We ran GGA-PBEsol on In replacing Zn (In(Zn)) (site 1 of 4) in Zn4S3Se (space group No. 6) (with 25% indium) and found that its lattice constant a is 6.633 Å, its unit cell dimension b is 3.892 Å, its unit cell dimension c is 6.825 Å, its average distance from the dopant site to its 4 nearest neighbors is 2.634 Å and its per-atom volume change ΔV/V0 is 9.823 %.

When a two-dimensional crystal of B2CSe (space group No. 160) (3L) is calculated with GGA-PBE (remark: doubtful: the gap is so narrow that the bands may be inverted), the hole effective mass (harmonic mean over directions) is 0.252 m₀.

When Y2ScInN4 (space group No. 12) is calculated with GGA-PBEsol, the cell volume per atom is 13.1 Å3/atom.

When a two-dimensional crystal of Hf3TiSe8 (space group No. 12) (1-layer) is calculated with PBE+D3(BJ), the geometric thickness (center to center of the outermost atoms) is 3.208 Å and the lattice constant a is 7.384 Å.

When ScTaAl2 (space group No. 31) is calculated with GGA-PBE, the cell volume per atom is 18.7 Å3/atom.

When a two-dimensional crystal of Hf2SnS6 is calculated with HSE06@PBE, the valence band maximum below the vacuum level is 7.08 eV.

When Ta2Nb3TiC6 (space group No. 6) is calculated with r2SCAN+rVV10, the D(E) averaged from about 0.4 eV below to about 0.4 eV above EF is 0.325 states/eV per atom.

When the (111) facet of L12 LiAl3 (4.6 Å thick film) is calculated with LDA (VWN), the calculated band gap Eg is 0.00 eV.

We ran GGA-PBEsol on Ta substituting for W in tetragonal WO3 (space group P4/ncc) (1 in 8) (remark: doubtful) and found that its per-atom volume change ΔV/V0 is 3.445 %.

We ran r2SCAN+rVV10 on a neutral Si vacancy (V(Si)) (8-fold site) in Al8C3Si3 (space group No. 2) (28-atom supercell, referenced to the pure elements) (remark: doubtful: it includes the strain energy of another functional's geometry) and found that its defect formation energy is 0.09 eV.

We ran PBE+D3(BJ) on a sheet of WMoS2Se2 (space group Pm) (1 layer) and found that its cleaving energy is 0.54 J/m^2.

When the (010) facet of Cd5HgS6 (space group No. 8) (12.6 Å thick film) is calculated with GGA-PBE, the γ_surf is 0.34 J/m^2.

When the (111) facet of fluorite-type cobalt disilicide (space group No. 225) (6.1 Å thick film) is calculated with GGA-PBEsol, the γ_surf is 1.67 J/m^2.

We ran GGA-PBE on neutral interstitial H (H(i)) in manganese selenogallate (space group No. 121) (28-atom supercell, referenced to the pure elements) and found that its defect formation energy is 0.68 eV.

We ran r²SCAN on the (11-20) facet of Sn2SSe (space group No. 166) (8.3 Å thick film) (remark: doubtful: it includes the strain energy of another functional's geometry) and found that its γ_surf is 0.12 J/m^2.

We ran r²SCAN on the neutral N self-interstitial (N(i)) in Hf3Zr3C2N2 (space group No. 1) (30-atom supercell, referenced to the pure elements) (remark: doubtful: it includes the strain energy of another functional's geometry) and found that its defect formation energy is -3.60 eV.

We ran LDA (VWN) on Zr4Nb2CN5 (space group No. 10) (close dopant pair) (remark: doubtful: it includes the strain energy of another functional's geometry) and found that its defect pairing energy (negative when pairing is favourable) is 0.103 eV.

We ran PBE+D3(BJ) on a two-dimensional crystal of indium(II) sulfide (space group No. 194) (3L) and found that its hole effective mass (harmonic mean over directions) is 3.528 m₀.

When a thin film exposing the (110) face of zinc monoselenide (approximately 12 Å thick, with Te on the outermost Se sites) is calculated with PBE+D3(BJ), the valence band maximum below the vacuum level is 5.04 eV.

When AgCuSn (space group No. 139) is calculated with revTPSS, the D(E) averaged from about 0.4 eV below to about 0.4 eV above EF is 0.330 states/eV per atom.

We ran PET-OMat-S (machine-learned potential) on In3GaPAs3 (space group No. 6) and found that its ΔHf is -0.25 eV per atom.

We ran GGA-PBEsol on the (100) facet of orthorhombic ruthenium diboride (5.7 Å thick film) and found that its workfunction is 5.14 eV.

We ran GGA-PBE on the (11-20) facet of K4ZnP2 (space group No. 166) (11.3 Å thick film) and found that its γ_surf is 0.29 J/m^2.

We ran GGA-PBE on Fe replacing Co (Fe(Co)) in HfMnCoNi (space group No. 216) (with 25% iron) and found that its D(E) averaged from about 0.4 eV below to about 0.4 eV above EF is 0.842 states/eV per atom, its spin polarization P close to the Fermi level is -13.61 %, its total spin magnetic moment of the cell is 17.13 μ_B and its largest local magnetic moment (spin contribution) is 3.038 μ_B.